Calculated properties

Task: estimate the DFT (PBEsol) result for CuAgYLa [P4mm, No. 99].
Answer: N(E) within ~0.2 eV of EF 0.896 states/eV per atom, Fermi velocity averaged over the Fermi surface 3.763 10⁵ m/s, arithmetic mean of the Voigt and Reuss shear moduli 21.98 GPa, modulus of elasticity (Hill average) 59.40 GPa, second-order elastic constant C11 82.18 GPa and second-order elastic constant C12 56.77 GPa